Computed values

Within DFT-HSE06, Hf2N (R-3m) is found to have an average DOS within approximately ±0.2 eV of the Fermi level of 0.599 states/eV per atom and a mean carrier speed at the Fermi energy of 4.582 10⁵ m/s.
CdY3C (Pm-3m) (on the lattice of MgY3C) was studied in DFT-r2SCAN, where its polarization-averaged intraband plasma energy equals 2.134 eV and its (ρλ)_avg over directions equals 18.38 10⁻¹⁶ Ω m².
ordered In0.5Ga0.5S (Pmn2_1) (ε_[010] = -1.6%, uniaxial) was studied in DFT-PBEsol (remark: doubtful: it relaxed to a cell whose proportions differ from the given one's by over 8%), where its minimum optical phonon frequency ω_min at the Γ point (imaginary modes negative) equals 49.27 cm^-1, its directionally averaged lattice thermal conductivity κ_L at 300 K equals 5.173 W/(m·K) and its average lattice thermal conductivity of the isotopically pure crystal at 300 K equals 5.208 W/(m·K).
Within PET-OMAD-S (machine-learned potential), B3As2Sb (P3m1) is found to have an elastic tensor component C44 of 78.11 GPa, a Poisson's ratio (Voigt–Reuss–Hill average) of 0.204, a Vickers hardness H_V from an empirical formula of 13.32 GPa, a polycrystalline P-wave velocity of 6.507 km/s, a transverse elastic wave velocity in the polycrystal of 3.966 km/s and an elastic Debye temperature θ_D of 528.8 K.
MoIr5 (Cmmm) (at 4 GPa) was studied in AM05, where its calculated E_gap equals 0.00 eV.
Within DFT-PBEsol, Cu4TiTe4 (I-42m) (+1.5% strain along the [110] axis, no transverse cell relaxation) is found to have a calculated minimum direct energy gap of 1.159 eV.
Within WC, Ta4Pt3 (P6/mmm) is found to have an average DOS within approximately ±0.2 eV of the Fermi level of 0.572 states/eV per atom.
TiPt (P21/m) was studied in DFT-r2SCAN, where its average DOS within approximately ±0.2 eV of the Fermi level equals 0.815 states/eV per atom and its mean carrier speed at the Fermi energy equals 3.540 10⁵ m/s.